Simulation summary

* Ba₂PbAs₂O₆ in R-3m: hybrid DFT (HSE06) computed E_g (direct) 4.00 eV, computed band gap including spin-orbit coupling 3.48 eV, computed minimum vertical band gap in the presence of SOC 3.83 eV